Crystal & Space group & Method & Electron mass in the lightest direction [mₑ] & Electron mass in the heaviest direction [mₑ] & Electrons' distance to the next band at their edge [eV] & Electrons' least distance to the next band, among the states near their edge [eV] & Distance from the electrons' edge to the other spin's [eV] & Hole mass in the lightest direction [mₑ] \\
\hline
CaTb2S4 & I-42d & r2SCAN & 0.54 & 0.73 & 0.12 & 0.09 & 0.00 & 0.68 \\